Relaxed structures from a DFT study of interstitial Ga near the interface of amorphous Al2O3 on amorphous InGa3Zn2O8

They can include metastable forms and reference structures, such as a clean host or a free molecule. Learned potentials proposed many of the starting structures, and made any amorphous part.

A periodic cell (Al52Ga31In10O158Zn20, charge +3), relaxed in r2SCAN:
271
Lattice="11 0 0 0 11 0 0 0 25.3497" pbc="T T T"
O 7.825 9.374 0.234
Ga 8.321 3.878 0.259
O 0.275 9.92 0.294
In 2.514 3.906 0.427
Zn 7.353 0.282 0.556
Zn 3.616 0.676 0.666
O 5.593 7.211 0.737
Ga 5.534 5.246 0.948
Ga 9.566 9.116 0.921
Ga 3.431 7.348 1.002
O 8.94 5.456 1.108
O 5.812 3.202 1.207
O 3.678 5.472 1.175
In 10.969 6.199 1.206
O 1.509 7.732 1.207
O 9.003 2.812 1.623
O 3.006 2.289 1.669
Zn 10.944 2.89 1.689
O 3.29 10.119 1.74
O 0.389 1.009 1.783
Zn 1.442 9.703 1.899
O 8.993 10.532 2.149
O 6.254 0.348 2.175
O 0.788 4.495 2.321
O 9.861 7.783 2.314
Ga 6.042 2.091 2.61
Zn 8.296 6.396 2.71
O 6.003 5.504 2.797
O 3.93 7.828 2.798
Ga 10.287 0.385 3.135
O 7.269 7.977 3.138
Zn 8.703 3.64 3.278
Ga 5.625 7.279 3.326
Ga 2.805 1.979 3.435
Ga 3.865 9.879 3.448
In 7.3 10.006 3.418
O 0.376 9.831 3.61
Zn 4.741 4.553 3.847
O 4.633 2.528 3.853
O 0.944 6.721 3.948
Ga 10.701 8.075 3.935
O 7.256 2.447 3.975
Ga 1.269 4.818 4.068
O 2.869 0.335 4.175
O 9.99 1.843 4.298
O 8.764 5.234 4.261
Zn 2.794 7.143 4.303
O 5.43 9.789 4.401
O 1.756 2.946 4.562
O 3.122 5.213 4.719
O 8.616 10.672 4.944
O 2.959 8.891 5.092
Zn 1.591 10.297 5.123
Ga 8.303 1.51 5.231
O 5.205 7.226 5.187
Ga 5.496 2.436 5.528
O 5.887 4.254 5.603
O 10.077 8.017 5.65
Zn 10.715 2.901 5.819
O 0.542 4.685 5.834
Ga 4.651 8.856 5.94
In 7.821 4.961 6.104
O 6.653 1.161 6.167
Zn 4.816 5.823 6.375
O 8.746 2.88 6.527
In 2.466 3.837 6.492
Zn 10.743 6.318 6.499
O 4.064 2.421 6.742
In 9.145 9.573 6.661
O 0.566 10.282 6.731
O 4.593 10.358 7.063
O 7.139 9.117 7.23
O 0.956 2.448 7.417
O 9.174 5.757 7.423
Ga 6.375 10.783 7.39
O 1.186 7.017 7.631
Zn 1.568 0.61 7.676
O 6.328 5.9 7.665
O 3.659 5.079 7.789
Ga 0.825 8.758 7.821
O 4.249 7.951 7.871
O 8.803 0.257 8.025
Ga 4.444 1.822 8.427
In 8.011 2.212 8.5
Zn 2.836 6.729 8.585
O 10.088 8.942 8.594
O 6.123 1.1 8.738
In 6.266 7.764 8.69
Ga 3.901 9.684 8.735
O 3.132 0.656 8.862
Ga 5.361 4.717 8.877
O 2.06 9.405 8.968
Zn 8.601 5.128 9.076
Ga 0.326 2.728 9.153
O 7.056 3.931 9.273
O 9.638 3.3 9.564
O 0.214 0.877 9.705
O 4.461 3.192 9.661
O 5.553 9.58 9.684
Ga 9.589 10.886 9.698
O 1.615 3.876 9.822
O 7.913 7.045 9.875
Ga 9.514 7.934 10.02
O 5.193 6.049 10.178
Zn 1.885 0.002 10.309
O 8.248 1.006 10.522
Zn 6.333 0.172 10.571
O 2.432 6.913 10.74
Ga 3.072 3.214 10.825
O 10.344 6.499 10.836
O 9.683 9.521 11.059
In 1.067 5.331 11.246
Zn 6.929 5.89 11.227
O 3.026 9.815 11.303
O 2.417 1.651 11.519
In 9.269 2.508 11.655
Ga 4.187 6.457 11.723
O 5.328 1.009 12.019
Ga 2.197 8.402 12.025
O 10.912 3.727 12.129
O 3.281 4.652 12.052
O 8.287 4.833 12.216
O 5.93 6.992 12.42
Zn 3.719 0.133 12.531
Ga 9.501 6.205 12.491
O 10.32 1.002 12.847
Ga 1.126 1.402 12.862
Ga 9.896 9.29 12.9
O 8.678 7.787 13.017
O 3.427 7.511 13.081
O 0.617 8.395 13.067
Ga 6.181 1.935 13.312
O 8.025 2.237 13.44
O 0.169 5.833 13.379
O 5.994 3.777 13.486
O 2.022 10.941 13.531
Ga 6.766 8.17 13.558
Zn 4.112 4.187 13.743
O 6.704 9.977 13.732
Al 7.81 4.138 13.85
O 1.359 2.766 13.989
Al 0.135 4.07 13.958
Al 0.655 7.194 14.448
O 9.732 10.054 14.534
O 9.481 3.97 14.618
Ga 9.491 0.949 14.651
O 7.539 5.679 14.784
Al 3.777 7.54 14.9
O 5.556 1.399 15.017
O 4.228 5.726 15.013
O 5.795 7.631 15.117
O 3.458 9.326 15.146
Al 2.095 10.466 15.217
Al 6.502 10.843 15.243
O 2.106 6.806 15.258
O 3.342 3.441 15.469
O 10.309 7.312 15.525
Al 5.906 5.822 15.625
O 0.892 4.351 15.705
Al 1.54 2.55 15.794
Al 2.583 5.144 15.849
O 8.056 0.458 15.865
O 10.582 1.939 15.88
Al 8.699 6.562 15.936
O 2.35 0.999 16.021
O 0.742 9.639 16.046
Al 4.833 2.691 16.144
O 8.259 8.319 16.123
Al 9.969 9.041 16.092
Al 9.759 3.524 16.422
O 5.879 4.137 16.413
O 5.789 9.847 16.491
Al 6.617 8.271 16.781
Al 4.145 9.388 16.82
O 8.107 2.85 16.994
O 9.015 5.143 16.961
O 4.102 7.649 17.01
O 6.811 6.396 17.151
Al 7.34 4.399 17.41
Al 7.991 1.185 17.508
O 4.415 1.959 17.645
O 2.648 5.306 17.588
O 2.936 10.247 17.618
O 1.636 2.63 17.727
Al 1.217 9.651 17.794
Al 2.766 1.076 17.913
O 10.258 9.159 18.079
O 10.402 3.483 18.177
Al 2.924 6.977 18.153
O 1.477 7.979 18.24
O 6.596 0.581 18.363
O 9.452 0.833 18.436
Al 1.305 4.356 18.395
Al 0.005 1.826 18.522
O 6.895 8.53 18.509
O 0.981 0.257 18.558
O 0.218 5.744 18.565
Al 9.558 5.074 18.936
Al 7.325 6.838 18.983
O 9.082 6.886 19.021
Al 10.843 7.444 18.961
O 7.577 4.798 19.108
Al 5.227 1.554 19.225
Al 9.546 10.296 19.346
Al 6.43 10.007 19.516
O 4.711 9.357 19.553
O 3.446 0.984 19.654
O 3.527 6.789 19.77
O 1.981 4.265 20.091
O 6.017 6.431 20.108
O 0.559 1.938 20.225
O 6.066 2.875 20.168
O 8.07 10.179 20.231
Al 1.081 0.19 20.47
O 5.713 0.43 20.627
Al 6.207 4.674 20.555
Al 4.946 7.848 20.576
O 2.178 9.77 20.579
O 9.877 4.754 20.658
O 0.25 7.507 20.686
Al 3.863 10.509 20.656
O 10.544 10.345 20.76
Al 3.029 5.514 20.86
Al 1.395 3.038 21.257
O 4.452 4.604 21.407
O 6.342 8.725 21.386
Al 6.678 1.725 21.55
Al 1.798 8.188 21.536
Al 0.127 5.843 21.563
O 8.358 2.389 21.939
O 1.876 6.279 21.949
O 3.675 8.21 21.863
Al 7.7 9.654 21.894
O 7.27 4.899 22.036
Al 8.949 4.236 22.099
O 1.076 0.458 22.264
O 2.762 2.467 22.272
O 0.48 3.993 22.388
O 3.965 10.939 22.486
Al 10.7 10.23 22.593
Al 4.215 3.391 22.675
O 9.174 9.094 22.728
O 7.113 0.156 22.78
O 9.847 5.996 22.817
O 5.702 2.462 22.86
Al 2.55 0.838 23.049
O 0.894 8.873 23.038
Al 6.642 5.781 23.44
O 5.072 6.412 23.433
Al 9.315 7.492 23.542
Al 4.257 7.919 23.473
Al 5.444 10.818 23.486
Al 8.745 1.719 23.55
O 10.064 0.562 23.907
O 9.331 3.605 23.926
O 7.638 7.141 24.011
Al 0.1 3.978 24.07
O 5.466 9.141 24.077
O 4.106 3.487 24.442
O 2.948 8.041 24.645
O 2.164 0.558 24.708
Al 5.759 2.608 24.761
O 6.694 4.606 24.826
Al 1.123 8.424 24.782
O 5.233 0.838 24.927
O 7.577 1.976 24.877
O 0.968 5.189 24.984
O 10.33 7.732 24.985
Al 6.626 8.2 25.045
O 0.597 2.626 25.102
Al 0.464 0.771 25.253

A periodic cell (Al52Ga31In10O158Zn20, charge +3), relaxed in r2SCAN:
271
Lattice="11 0 0 0 11 0 0 0 25.3497" pbc="T T T"
Ga 8.349 3.869 0.215
O 7.845 9.374 0.234
O 0.27 9.91 0.291
In 2.513 3.908 0.425
Zn 7.517 0.318 0.678
Zn 3.595 0.68 0.665
O 5.602 7.21 0.747
Ga 9.575 9.096 0.917
Ga 5.538 5.239 0.95
Ga 3.429 7.343 1.006
O 8.939 5.436 1.138
O 5.789 3.195 1.211
O 3.68 5.47 1.182
In 10.964 6.186 1.208
O 1.507 7.725 1.208
O 8.982 2.791 1.605
O 2.982 2.291 1.671
Zn 10.929 2.88 1.675
O 3.282 10.122 1.743
O 0.375 0.997 1.773
Zn 1.435 9.708 1.894
O 8.979 10.547 2.14
O 6.264 0.347 2.182
O 0.771 4.481 2.326
O 9.857 7.785 2.317
Ga 6.03 2.089 2.611
Zn 8.291 6.403 2.712
O 6 5.499 2.802
O 3.924 7.83 2.799
Ga 10.283 0.388 3.136
Zn 8.678 3.665 3.236
O 7.262 7.978 3.151
Ga 5.617 7.274 3.321
Ga 2.792 1.978 3.437
In 7.284 10.002 3.442
Ga 3.852 9.876 3.45
O 0.363 9.831 3.606
Zn 4.73 4.55 3.844
O 4.622 2.524 3.854
O 0.938 6.716 3.946
Ga 10.698 8.072 3.938
O 7.251 2.459 3.968
Ga 1.256 4.811 4.069
O 2.856 0.333 4.176
O 9.991 1.839 4.299
O 8.761 5.234 4.259
Zn 2.788 7.137 4.302
O 5.412 9.792 4.412
O 1.746 2.941 4.57
O 3.113 5.207 4.717
O 8.615 10.676 4.942
O 2.941 8.887 5.092
Zn 1.576 10.298 5.12
Ga 8.3 1.521 5.218
O 5.188 7.225 5.184
Ga 5.488 2.437 5.527
O 5.881 4.253 5.604
O 10.08 8.023 5.655
Zn 10.715 2.897 5.815
O 0.537 4.685 5.838
Ga 4.63 8.851 5.944
In 7.821 4.957 6.098
O 6.648 1.159 6.151
Zn 4.816 5.821 6.372
O 8.741 2.882 6.524
In 2.462 3.839 6.494
Zn 10.74 6.32 6.501
O 4.058 2.42 6.743
In 9.149 9.585 6.664
O 0.564 10.286 6.735
O 4.58 10.358 7.064
O 7.142 9.126 7.23
O 0.955 2.447 7.418
O 9.168 5.762 7.42
Ga 6.363 10.785 7.374
O 1.184 7.018 7.632
Zn 1.578 0.611 7.671
O 6.326 5.904 7.663
O 3.658 5.079 7.789
Ga 0.824 8.759 7.82
O 4.247 7.953 7.869
O 8.819 0.266 8.025
Ga 4.444 1.824 8.429
In 8.012 2.212 8.496
Zn 2.836 6.728 8.583
O 10.088 8.943 8.595
O 6.124 1.099 8.728
In 6.268 7.768 8.684
Ga 3.9 9.686 8.741
O 3.133 0.66 8.867
Ga 5.363 4.72 8.874
O 2.058 9.409 8.967
Zn 8.604 5.127 9.071
Ga 0.327 2.728 9.154
O 7.057 3.932 9.269
O 9.639 3.303 9.563
O 0.214 0.883 9.72
O 4.465 3.194 9.661
O 5.552 9.579 9.685
Ga 9.591 10.89 9.7
O 1.616 3.878 9.821
O 7.913 7.047 9.873
Ga 9.514 7.936 10.019
O 5.195 6.051 10.176
Zn 1.883 0.005 10.309
O 8.246 1.009 10.522
Zn 6.336 0.172 10.565
O 2.433 6.914 10.737
Ga 3.074 3.217 10.822
O 10.345 6.502 10.836
O 9.683 9.523 11.06
In 1.068 5.332 11.244
Zn 6.933 5.893 11.224
O 3.028 9.816 11.299
O 2.422 1.655 11.52
In 9.27 2.51 11.652
Ga 4.189 6.458 11.719
O 5.331 1.011 12.014
Ga 2.199 8.403 12.021
O 10.915 3.728 12.13
O 3.283 4.655 12.05
O 8.289 4.835 12.216
O 5.933 6.992 12.42
Zn 3.72 0.138 12.524
Ga 9.503 6.207 12.491
O 10.321 1.006 12.847
Ga 1.127 1.408 12.858
Ga 9.899 9.293 12.9
O 8.68 7.79 13.018
O 3.429 7.512 13.076
O 0.62 8.397 13.066
Ga 6.183 1.939 13.305
O 8.027 2.24 13.437
O 0.17 5.834 13.38
O 5.996 3.78 13.485
O 2.022 10.945 13.523
Ga 6.769 8.172 13.555
Zn 4.114 4.191 13.742
O 6.709 9.979 13.728
Al 7.812 4.14 13.85
O 1.359 2.767 13.991
Al 0.137 4.071 13.959
Al 0.658 7.196 14.447
O 9.736 10.057 14.534
Ga 9.494 0.953 14.649
O 9.482 3.97 14.62
O 7.542 5.683 14.784
Al 3.78 7.539 14.894
O 5.559 1.402 15.011
O 4.232 5.728 15.014
O 5.798 7.635 15.114
O 3.457 9.327 15.138
Al 2.092 10.468 15.207
Al 6.507 10.847 15.237
O 2.109 6.806 15.255
O 3.344 3.443 15.466
O 10.313 7.313 15.525
Al 5.91 5.827 15.625
O 0.894 4.351 15.707
Al 1.541 2.549 15.795
Al 2.586 5.145 15.849
O 8.059 0.462 15.863
O 10.583 1.94 15.882
Al 8.704 6.563 15.935
O 2.35 0.996 16.019
O 0.747 9.639 16.043
Al 4.838 2.695 16.137
O 8.263 8.321 16.123
Al 9.973 9.042 16.091
Al 9.763 3.527 16.426
O 5.883 4.141 16.413
O 5.792 9.854 16.486
Al 6.619 8.277 16.779
Al 4.147 9.392 16.805
O 8.109 2.853 17.001
O 9.018 5.145 16.962
O 4.108 7.655 17.008
O 6.812 6.403 17.151
Al 7.344 4.404 17.413
Al 7.998 1.186 17.507
O 4.417 1.956 17.634
O 2.652 5.308 17.589
O 2.945 10.245 17.62
O 1.641 2.628 17.727
Al 1.225 9.65 17.791
Al 2.77 1.072 17.91
O 10.264 9.159 18.074
O 10.405 3.481 18.179
Al 2.932 6.979 18.152
O 1.482 7.976 18.229
O 6.601 0.584 18.364
O 9.456 0.83 18.438
Al 1.31 4.355 18.398
Al 0.01 1.825 18.525
O 6.902 8.541 18.507
O 0.99 0.256 18.558
O 0.22 5.738 18.575
Al 9.559 5.071 18.953
Al 7.334 6.848 18.978
O 9.089 6.888 19.026
Al 10.851 7.441 18.957
O 7.576 4.812 19.109
Al 5.226 1.555 19.212
Al 9.554 10.29 19.343
Al 6.443 10.024 19.513
O 4.731 9.375 19.573
O 3.469 0.979 19.651
O 3.536 6.797 19.77
O 6.049 2.911 20.131
O 1.989 4.262 20.091
O 6.027 6.455 20.111
O 0.569 1.936 20.227
O 8.08 10.167 20.234
Al 1.083 0.188 20.473
O 5.754 0.461 20.644
Al 6.207 4.704 20.555
Al 4.953 7.86 20.588
O 2.184 9.77 20.578
O 9.87 4.73 20.671
O 0.267 7.51 20.675
Al 3.862 10.508 20.668
O 10.551 10.339 20.758
Al 3.032 5.518 20.857
Al 1.396 3.042 21.263
O 4.456 4.613 21.409
O 6.338 8.734 21.417
Al 6.654 1.811 21.494
Al 1.806 8.18 21.536
Al 0.129 5.842 21.559
O 1.883 6.28 21.945
O 3.68 8.216 21.87
Al 7.721 9.629 21.891
O 8.336 2.364 21.954
O 7.267 4.891 22.037
Al 8.95 4.218 22.136
O 1.085 0.447 22.266
O 2.768 2.463 22.269
O 0.494 4.003 22.393
O 3.984 10.941 22.486
Al 10.716 10.208 22.589
Al 4.212 3.399 22.678
O 9.188 9.076 22.717
O 7.192 0.142 22.843
O 9.855 6.036 22.783
O 5.701 2.463 22.852
O 0.906 8.861 23.039
Al 2.559 0.835 23.053
O 5.082 6.417 23.435
Al 8.55 1.419 23.467
Al 6.649 5.774 23.45
Al 9.318 7.488 23.546
Al 4.267 7.924 23.48
Al 5.455 10.827 23.511
O 10.03 0.498 23.882
O 9.319 3.731 23.931
O 7.643 7.135 24.025
Al 0.083 3.972 24.07
O 5.475 9.148 24.088
O 4.106 3.501 24.439
O 2.955 8.038 24.65
O 2.147 0.55 24.705
Al 5.754 2.606 24.773
O 6.687 4.592 24.832
Al 1.127 8.411 24.784
O 5.184 0.864 24.912
O 7.578 1.943 24.872
O 0.97 5.175 24.99
O 10.336 7.717 24.988
O 0.565 2.608 25.089
Al 6.635 8.205 25.057
Al 0.441 0.763 25.235

A periodic cell (Al52Ga31In10O158Zn20, charge +1), relaxed in r2SCAN:
271
Lattice="11 0 0 0 11 0 0 0 25.3497" pbc="T T T"
O 7.869 9.355 0.198
Ga 8.321 3.89 0.289
O 0.287 9.898 0.279
In 2.513 3.884 0.436
Zn 7.56 0.294 0.639
Zn 3.619 0.652 0.69
O 5.588 7.176 0.663
Ga 5.536 5.221 0.933
Ga 9.589 9.07 0.917
Ga 3.43 7.327 1.004
O 8.959 5.451 1.124
O 5.844 3.181 1.191
O 3.683 5.452 1.153
O 1.514 7.719 1.194
In 10.997 6.175 1.251
O 8.986 2.8 1.631
O 3.031 2.274 1.66
Zn 10.93 2.846 1.724
O 3.313 10.058 1.697
O 0.389 0.972 1.773
Zn 1.458 9.697 1.894
O 6.29 0.325 2.13
O 9 10.535 2.096
O 0.817 4.439 2.299
O 9.869 7.763 2.307
Ga 6.062 2.06 2.596
O 6.033 5.493 2.757
Zn 8.313 6.357 2.775
O 3.95 7.795 2.763
O 7.271 7.976 3.036
Ga 10.294 0.338 3.149
Zn 8.71 3.61 3.324
Ga 5.643 7.265 3.3
Ga 2.854 1.985 3.436
Ga 3.874 9.828 3.421
In 7.307 9.991 3.418
O 0.392 9.8 3.579
O 4.676 2.512 3.84
O 0.996 6.694 3.821
Zn 4.811 4.545 3.867
Ga 10.744 8.034 3.92
O 7.279 2.383 3.958
Ga 1.304 4.796 4.047
O 2.884 0.312 4.09
O 10.021 1.841 4.241
O 8.729 5.197 4.311
Zn 2.831 7.111 4.325
O 5.448 9.762 4.362
O 1.777 2.922 4.544
O 3.147 5.179 4.653
O 8.698 10.64 4.876
O 2.984 8.895 5.012
O 5.183 7.205 5.118
Zn 1.631 10.321 5.096
Ga 8.355 1.471 5.219
Ga 5.554 2.423 5.527
O 5.94 4.242 5.579
O 10.037 7.913 5.572
Zn 10.747 2.887 5.806
O 0.556 4.679 5.784
Ga 4.665 8.844 5.937
O 6.712 1.135 6.154
In 7.838 4.934 6.24
Zn 4.845 5.829 6.35
O 8.823 2.815 6.492
In 2.491 3.817 6.474
Zn 10.776 6.289 6.566
In 9.133 9.477 6.623
O 0.567 10.232 6.639
O 4.107 2.404 6.7
O 4.566 10.436 6.966
O 7.084 9.107 7.117
O 0.997 2.441 7.366
O 1.413 6.991 7.397
Ga 6.347 10.764 7.376
O 9.232 5.71 7.506
O 6.349 6.012 7.601
Zn 1.515 0.541 7.698
O 3.701 5.033 7.705
O 4.253 8.027 7.709
Ga 0.906 8.682 7.699
O 8.853 0.146 7.996
O 10.144 8.646 8.335
Ga 4.481 1.866 8.409
In 8.04 2.102 8.452
Zn 2.976 6.707 8.602
Ga 3.879 9.757 8.633
O 6.135 1.081 8.723
In 6.22 7.801 8.699
O 3.152 0.717 8.847
O 7.111 3.922 8.831
Ga 5.442 4.793 8.859
O 2.057 9.469 8.851
Ga 0.331 2.66 9.104
Zn 8.804 4.933 9.183
O 0.291 0.788 9.48
O 9.632 3.096 9.549
O 4.529 3.24 9.648
O 5.491 9.623 9.6
Ga 9.644 10.847 9.675
Ga 9.584 7.776 9.841
O 1.582 3.771 9.875
O 4.843 6.279 9.868
O 7.801 7.432 10.009
Zn 1.903 0.032 10.3
O 10.167 6.053 10.325
O 8.24 0.835 10.501
Zn 6.321 0.126 10.583
O 2.242 6.936 10.585
Ga 3.116 3.172 10.792
O 9.977 9.382 10.798
In 1.029 5.346 11.154
O 2.999 9.833 11.263
O 2.497 1.629 11.551
Ga 4.29 6.25 11.635
In 9.097 2.299 11.795
Ga 2.202 8.342 11.844
O 7.926 4.072 11.885
Zn 7.558 7.206 11.945
O 3.285 4.614 11.98
Ga 9.264 5.419 12.102
O 5.45 0.794 12.161
O 10.555 3.911 12.16
O 10.531 0.659 12.29
O 5.982 6.08 12.385
Zn 3.777 0.043 12.555
Ga 9.993 9.711 12.659
Ga 1.171 1.274 12.841
O 3.586 7.533 12.848
O 8.176 8.815 12.829
O 0.62 8.474 12.912
Al 6.79 4.678 13.103
O 0.831 5.726 13.241
O 5.706 3.358 13.434
O 8.182 1.745 13.647
O 2.111 10.925 13.615
Ga 6.284 1.498 13.682
Zn 3.943 4.024 13.725
O 1.211 2.715 13.926
Al 0.213 4.183 13.899
Al 0.697 7.2 14.177
Ga 7.147 9.024 14.318
O 9.779 10.233 14.452
O 6.442 10.663 14.462
O 9.635 4.384 14.668
O 7.284 5.548 14.67
Al 3.791 7.582 14.662
Ga 9.26 0.973 14.938
O 4.202 5.785 14.928
O 10.17 7.312 15.093
O 5.796 7.801 15.076
Al 8.965 5.94 15.225
O 2.091 6.955 15.199
O 3.455 9.289 15.165
Al 2.091 10.444 15.303
O 5.527 1.673 15.458
O 3.226 3.521 15.492
O 0.896 4.386 15.724
Al 5.817 5.995 15.689
Al 1.473 2.595 15.777
Al 2.535 5.278 15.807
Al 9.923 9.017 15.794
O 10.51 2.054 15.882
O 8.151 8.643 15.93
O 2.233 1.03 16.056
O 0.653 9.595 16.056
Al 6.356 0.283 16.195
O 8.166 0.425 16.318
Al 4.708 2.944 16.338
Al 9.795 3.666 16.411
O 5.735 4.353 16.593
O 8.131 3.031 16.935
O 9.006 5.308 16.895
Al 6.684 8.312 16.904
Al 4.062 9.256 16.856
O 5.688 9.807 16.859
O 4.123 7.559 17.126
O 6.764 6.508 17.198
Al 7.337 4.584 17.329
O 2.838 10.226 17.544
O 2.599 5.33 17.572
Al 8.084 1.487 17.718
O 4.173 2.167 17.793
O 1.538 2.655 17.762
Al 1.098 9.633 17.815
Al 2.663 1.082 17.922
O 6.454 0.984 18.045
O 10.355 3.559 18.202
Al 2.891 6.962 18.202
O 1.464 7.985 18.294
O 10.266 9.171 18.258
Al 1.279 4.394 18.389
O 0.933 0.277 18.578
Al 0.002 1.907 18.595
O 0.205 5.785 18.611
O 7.022 8.539 18.624
O 9.433 0.998 18.697
Al 9.55 5.11 18.978
Al 7.343 6.814 19.013
Al 10.81 7.485 19.035
O 7.583 4.823 19.08
Al 5.151 1.601 19.202
O 9.08 6.879 19.187
Al 9.532 10.348 19.414
O 4.668 9.253 19.613
O 3.386 0.901 19.675
O 3.49 6.747 19.827
Al 6.394 9.781 19.765
O 1.958 4.262 20.103
O 6.011 6.416 20.137
O 6.067 2.862 20.19
O 0.573 1.942 20.282
O 8.049 10.25 20.292
Al 1.077 0.187 20.489
O 5.755 0.407 20.483
Al 6.209 4.654 20.546
Al 4.885 7.754 20.626
O 2.127 9.723 20.595
Al 3.8 10.437 20.645
O 9.892 4.709 20.687
O 0.249 7.481 20.759
O 10.526 10.378 20.833
Al 3.007 5.471 20.9
Al 1.417 3.036 21.289
O 4.449 4.572 21.402
O 6.365 8.735 21.361
Al 6.685 1.682 21.531
Al 0.133 5.809 21.592
Al 1.783 8.157 21.574
O 8.363 2.365 21.949
O 3.659 8.21 21.903
Al 7.738 9.656 21.95
O 7.277 4.877 22.027
O 1.881 6.246 22.004
Al 8.947 4.212 22.109
O 1.115 0.442 22.288
O 2.79 2.458 22.286
O 0.505 3.981 22.423
O 3.995 10.927 22.449
Al 10.727 10.232 22.632
Al 4.243 3.377 22.685
O 7.069 0.134 22.759
O 9.843 5.959 22.84
O 9.194 9.08 22.764
O 5.718 2.434 22.853
Al 2.589 0.827 23.057
O 0.904 8.863 23.064
O 5.09 6.4 23.333
Al 6.656 5.767 23.429
Al 4.268 7.893 23.498
Al 5.437 10.804 23.507
Al 8.778 1.745 23.568
Al 9.332 7.465 23.556
O 10.075 0.561 23.918
O 9.335 3.586 23.939
O 7.642 7.135 23.988
Al 0.104 3.974 24.096
O 5.484 9.12 24.065
O 4.133 3.496 24.444
O 2.956 8.01 24.646
O 2.18 0.549 24.71
Al 5.766 2.565 24.763
O 6.716 4.603 24.814
Al 1.13 8.394 24.796
O 5.175 0.841 24.902
O 7.585 1.932 24.875
O 0.975 5.186 24.996
O 10.347 7.696 24.989
Al 6.651 8.195 25.047
O 0.602 2.614 25.114
Al 0.484 0.757 25.263
